DFT results

Sn3 Ti5 (P63/mcm), germanium incorporated on the tin sublattice, 1 in 12 | DFT (PBEsol) | near-Fermi-level density of states (DOS, window half-width ≈ 0.4 eV) 0.901 states/eV per atom
Al1 Ga1 In1 N3 (P3m1) | TPSS | computed maximum gap around the Fermi energy 0.737 eV | computed highest occupied to lowest unoccupied eigenvalue gap 0.737 eV
Mg2 Se1 Te1 (R-3m), (10-10)-oriented surface, 10.4 Å film | HSE06 hybrid DFT | computed electronic band gap 1.02 eV
Cs1 O8 P2 Ta1 (C2/m) | HSE06 hybrid DFT | m_e* 1.04 m_e
Ga1 In1 Sc6 (P4/mmm), tin incorporated on the gallium sublattice, 1 in 4 | r2SCAN meta-GGA | near-Fermi-level density of states (DOS, window half-width ≈ 0.4 eV) 1.394 states/eV per atom
Al2 B3 In1 N6 (Cm), neutral boron interstitial, 36-atom cell, from the pure elements | SCAN (remark: doubtful: it includes the strain energy of another functional's geometry) | formation enthalpy 2.17 eV
Mo3 S10 W2 (Cm) | r²SCAN+D3(BJ) | mean atomic volume 17.9 Å^3/atom
Cu19 Pd1 (P4/mmm) | DFT (PBEsol) | single-crystal elastic constant C33 209.9 GPa | single-crystal elastic constant C44 99.92 GPa | ν (Hill average) 0.338
VRu3Si2 (P4/mmm), (110) surface, 6.2 Å film | DFT (PBEsol) | vacuum work function 4.84 eV
AuCuIn4 (P4/mmm) | mBEEF | near-Fermi-level density of states (DOS, window half-width ≈ 0.4 eV) 0.342 states/eV per atom
La1 Pd1 Ru1 Si2 (I-4m2) | DFT (PBEsol) (remark: without LO-TO splitting) | highest Γ-point phonon frequency 361 cm⁻¹
C6 Hf4 Nb1 W3 (P1) | PET-OMAD-S (machine-learned potential) | mean atomic volume 12.7 Å^3/atom
zeta′-Au5Sn, (10-10)-oriented surface, 7.4 Å film | DFT (PBEsol) | mean nearest-neighbour distance 2.743 Å | film thickness (nucleus to nucleus) 6.401 Å | shortest interatomic contact 2.629 Å
Co1 Fe1 Ga1 Ru1 (F-43m), nickel incorporated on the cobalt sublattice, 1 in 8 | DFT (PBEsol) | near-Fermi-level density of states (DOS, window half-width ≈ 0.4 eV) 0.724 states/eV per atom | electron spin polarization in an energy window around E_F 17.26 % | net magnetic moment of the simulation cell (spin only) 35 μ_B | max. atomic spin moment m_s 2.838 μ_B
Cd1 Se5 Sn4, (001)-oriented slab, about 15 Å thick ({100} on the underlying cubic axes), with S for the outermost Se | r2SCAN meta-GGA | near-Fermi-level density of states (DOS, window half-width ≈ 0.2 eV) 0.123 states/eV per atom
Sc1 W5 (C2/m) | r2SCAN meta-GGA | mean atomic volume 16.5 Å^3/atom
C1 Cr2 La2 Si2 (I4/mmm) | SevenNet-0 (machine-learned potential) | single-crystal elastic constant C44 18.36 GPa | ν (Hill average) 0.303 | aggregate compressional wave velocity V_P 3.948 km s⁻¹ | v_t (polycrystal) 2.099 km s⁻¹ | Debye temperature from elastic constants 262.1 K
Ag7 Pd2 (P-31m), gold incorporated on the silver sublattice (next to 10 Ag and 2 Pd), 1 in 21 | r2SCAN meta-GGA | ΔE_sub -0.21 eV
Au1 P1 Sr1 (P-6m2), barium incorporated on the strontium sublattice (site 1 of 2), 1 in 12 | rev-vdW-DF2 | near-Fermi-level density of states (DOS, window half-width ≈ 0.4 eV) 0.186 states/eV per atom
Pd1 Pt1 Si1 (Pnma), gold incorporated on the palladium sublattice, 1 in 8 | SG4 | near-Fermi-level density of states (DOS, window half-width ≈ 0.4 eV) 0.172 states/eV per atom
Ni3 Pt3 Ti2 (Pmmm), neutral titanium-on-platinum antisite defect (next to 6 Ni, 2 Pt and 4 Ti), 32-atom cell, from the pure elements | PET-OMat-S (machine-learned potential) | formation enthalpy 1.17 eV
Br6 Mn1 Rb1 V1 (P312), (11-20)-oriented surface, 10.0 Å film | DFT (PBEsol) | vacuum work function 5.39 eV
Mo2 Nb1 W1 (Immm), (100)-oriented surface, 11.1 Å film | HISS | near-Fermi-level density of states (DOS, window half-width ≈ 0.2 eV) 0.549 states/eV per atom
Al4 Co2 Ru3 Ta1 (Amm2), (010)-oriented surface, 8.4 Å film | BEEF-vdW | vacuum work function 4.87 eV